Simulation summary

a-InGaZnO (In:Ga:Zn = 1:1:4), Zn atom (with a share of the trapped electrons; neighbours O at 1.97, 2.09 and 2.11 Å; nearest metal Zn at 2.42 Å; 1.53 Å from the defect) at an O vacancy holding one H (charge -1; as H on metal; the missing O was bonded to 4 Zn; nearest metals Zn at 1.5 Å, Zn at 1.7 Å, In at 2.1 Å, Zn at 2.7 Å and Zn at 3.3 Å) / DFT (r2SCAN) (remark: not checked against measurements; a learned potential made the glass; it may ionize in a larger cell; metals trap two of the electrons, and in HSE06 such forms are almost never as stable as charge +1; without the cell's charged background, about 0.2 eV higher per unit of positive charge; with the core hole its sign may differ) / Zn 1s binding energy shift in the initial-state approximation, relative to the Zn mean in the pristine film 0.44 eV / defect-induced initial-state shift in the Zn 1s binding energy of the same atom 0.24 eV
cubic MgO (100) slab model (rock salt, Fm-3m, 8 cation layers, no substrate), 2×2 cell, with 1 × (O replaced by 2 F) on each face per 35 Å² cell / one-shot HSE06 on r2SCAN+rVV10 orbitals and geometries (remark: not checked against measurements; the k-mesh can miss a band edge) / two-surface average ionization energy (IE) 7.83 eV / electron affinity averaged over both surfaces 2.15 eV / computed band gap (counting any surface states) 5.7 eV
the gas-phase dissociation TiCl(OEt)⁺ → TiCl⁺ + OEt / ωB97M-V//ωB97X-D3(BJ) (remark: not checked against measurements; unsure, as CCSD(T) disagrees; a structure keeps a stray imaginary mode) / dissociation energy at 0 K 4.58 eV
reaction Nb(CH3)3Cl2(g) + 3 SiH4(g) → NbSi2(s) + SiCl2(g) + 9/2 H2(g) + 3 CH4(g) / r2SCAN+rVV10//rev-vdW-DF2 (remark: this method missed its lab check, putting depositions too far uphill) / reaction energy (electronic) -3.09 eV / ΔG at 200 °C with each gas at 1 bar -5.28 eV / ΔG at 300 °C with each gas at 1 bar -5.74 eV / ΔG at 400 °C with each gas at 1 bar -6.20 eV